Computed values

NbSi in Pnma by HSE06 hybrid DFT → average volume per atom 15.2 Å³ per atom
ZrRuCoSi2 in I-4m2 by SevenNet-0 (machine-learned potential) → average volume per atom 14.7 Å³ per atom
Hf2Ru3Ni in R-3m by DFT (PBEsol) → average volume per atom 15.2 Å³ per atom
Mg7S2Se3Te2 in R3m by HSE06 hybrid DFT → average volume per atom 27.2 Å³ per atom